r2SCAN+rVV10 with HSE06 band edges predicts that antisite magnesium on the tin sublattice in chalcopyrite MgSnAs2 (under the most favorable growth conditions for the defect) has a formation energy in the 0 charge state with the Fermi level at the valence band maximum of 2.38 eV, a formation energy in the -1 charge state with the Fermi level at the valence band maximum of 2.44 eV and a formation energy in the -2 charge state with the Fermi level at the valence band maximum of 2.84 eV.
r2SCAN+rVV10 with HSE06 band edges gives a substitutional arsenic impurity at the germanium site in rhombohedral ordered Sn0.5Ge0.5Te (R3m, no. 160) (under the most favorable growth conditions for the defect) (remark: further charges may be stable) a formation energy in the +1 charge state with the Fermi level at the valence band maximum of 0.61 eV, a formation energy in the 0 charge state with the Fermi level at the valence band maximum of 0.83 eV and a formation energy in the -1 charge state with the Fermi level at the valence band maximum of 0.86 eV.